Simulation summary

MgPbSSe (R3m) / DFT (LDA) / m_e*: 0.27 m_e
Sc₂GaAlO₆ (P-6m2) / DFT (PBE) / m_e*: 0.56 m_e
W₄Se₇S (Cm) / PBE+D3(BJ) (remark: doubtful) / m_e*: 0.46 m_e
rhombohedral LaAlO₃ (R-3c), under 3 GPa / DFT (PBEsol) / m_e*: 0.74 m_e
Ga2Al2SbAs3 (P-4m2) / DFT (PBE) / m_e*: 0.05 m_e
Cs₂SiP₂ (Ibam), under uniaxial strain of -1.5% in the [010] direction, other dimensions fixed / DFT (PBEsol) / m_e*: 0.55 m_e
Sr₂HfTiO₆ (P4/mmm) / TPSS (remark: doubtful) / m_e*: 0.67 m_e
LiAgS (P4/nmm) / DFT (PBEsol) / m_e*: 0.17 m_e